Simulation summary

InGaAl2N4 in P3m1, trigonal by GGA-PBEsol → orientationally averaged effective hole mass (harmonic average) 0.652 m₀
BaMgOS in R3m by HSE06@PBE → theoretical energy gap 3.71 eV